Calculated properties

Ru(0001) (clean surface), reaction [C2H3O2]* + CoCp2 → C5H5* + [C2H3O2]Co(C5H5)* (CoCp2 = bis(cyclopentadienyl)cobalt) at a full inhibitor layer of acetic acid (bound by AcOH → C2H3O2* + ½ H2; 7.6 per nm²), cell footprint 1.57 nm²
functional: optB88-vdW//r²SCAN+rVV10
remark: not checked against measurements; from a constrained structure, not a true saddle
transition-state energy referenced to the reactants at infinite separation: 4.94 eV
barrier height measured from the adsorbed state: 5.39 eV

amorphous HfO2 with 6.7 OH per nm², reaction O-H* + HfCpCl3 → O-Hf(C5H5)Cl2* + HCl (HfCpCl3 = trichloro(cyclopentadienyl)hafnium) at a full inhibitor layer of acetylacetone (enol) (bound by Hacac + OH* → C5H7O2* + H2O; 3.3 per nm²), 1.19 nm² cell
functional: rev-vdW-DF2//r²SCAN+rVV10
remark: not checked against measurements; a surface atom is drawn up, over an unknown barrier; an unconfirmed saddle; one patch of a glass that a learned potential made
transition-state energy referenced to the reactants at infinite separation: 1.43 eV
change in transition-state energy due to the inhibitor (inhibited − uninhibited, most favorable site on each): 2.38 eV

W(110) (clean surface), reaction Hf(MeCp)2Me2 → C14H19Hf* + H* (by C-H scission; Hf(MeCp)2Me2 = dimethylbis(methylcyclopentadienyl)hafnium) at a full inhibitor layer of (dimethylamino)trimethylsilane (bound by SiMe3(NMe2) → SiC5H14N* + ½ H2; 2.0 per nm²), less one molecule per cell,, cell footprint 1.48 nm²
functional: optB88-vdW//r²SCAN+rVV10
remark: not checked against measurements; other bonds change too
transition-state energy referenced to the reactants at infinite separation: -1.69 eV
change in transition-state energy due to the inhibitor (inhibited − uninhibited, most favorable site on each): -0.03 eV
ΔE_rxn (separated reactants → adsorbed products): -2.39 eV

bare Cu(111), reaction HfCl4 → HfCl3* + Cl* at a full inhibitor layer of imidazole (bound by imidazole → C3H3N2* + ½ H2; 6.1 per nm²), less one molecule per cell,, 1.48 nm² cell
functional: r²SCAN+rVV10
remark: not checked against measurements
transition-state energy referenced to the reactants at infinite separation: 0.52 eV
barrier height measured from the adsorbed state: 1.39 eV
change in transition-state energy due to the inhibitor (inhibited − uninhibited, most favorable site on each): 1.63 eV
ΔE_rxn (separated reactants → adsorbed products): 0.30 eV